Calculated properties

Task: estimate the r²SCAN+U result for NiRh2O6 (space group P-31m).
Answer: formation energy -0.86 eV/atom

Q: What does r²SCAN give for TaW2 (space group I4/mmm)?
A: The electrons per atom (filled shells, Ta 5d) is 4.0, the band centre from the Fermi level (filled shells, Ta 5d) is -2.35 eV, the electrons per atom (filled shells, W 5d) is 5.0 and the band centre from the Fermi level (filled shells, W 5d) is -2.43 eV.

Q: What does r²SCAN give for Pd5AgP2 (space group Immm)?
A: The mean Bader basin volume (Pd) is 16.2 Å³, the mean Bader basin volume (Ag) is 18.6 Å³ and the mean Bader basin volume (P) is 12.9 Å³.

Task: estimate the r²SCAN result for Ca5ZnPb3 (space group P6_3/mcm).
Answer: nearest neighbours (Ca–Zn) 3.09 Å and nearest neighbours (Ca–Pb) 3.25 Å